Computed values

Within r2SCAN, the P_S defect in Y3InS [Cmcm] (1 of 6 replaced) is found to have a lattice parameter a of 3.965 angstrom, a unit-cell parameter b of 12.98 angstrom, a lattice parameter c of 10.34 angstrom, a mean dopant–neighbour distance over the 6 closest atoms of 2.712 angstrom and a volume change per atom of 0.568 %.